Calculated properties

Compound, Space group, Case, Theory, Specific surface energy [J/m2]
TaNb₄Ge₃(101), "I4/mcm, #140", 9.1 Å slab, r2SCAN, 1.9